Simulation summary

[SevenNet-l3i5 (machine-learned potential)] Cd8S3Se5 [R3m]: average volume per atom = 28 Å³/atom
[PBE0@PBE] Pb2Cs2Cl5Br [Cmmm], +1.5% shear, axes [010] and [100]: calculated energy band gap = 3.3 eV
[MACE-MPA-0 (machine-learned potential)] SrCsBr3 [Cm] (remark: doubtful): average volume per atom = 43 Å³/atom
[EAM (force field)] CoPtNi [P3m1], +1.5% uniaxial strain along [11-20], other dimensions held: strain energy per atom = 2.382 meV atom⁻¹, stress along the uniaxial loading direction (positive for tension) = 4.096 GPa